DFT results

Task: estimate the HSE06 result for tetragonal WSeBr$_4$ in #79.
Answer: calculated least direct gap 2.18 eV

Task: estimate the HSE06 result for monoclinic SrAlSiN$_3$ in #9.
Answer: calculated least direct gap 4.73 eV